Q: What does r²SCAN give for NaIn₄ intermetallic (#139)?
A: The enthalpy of formation is -0.16 eV per atom.

Task: estimate the r²SCAN+U result for the (001) face of MgVO₂ (magnesium vanadium oxide) (#99).
Answer: E_surf 1.34 J m-2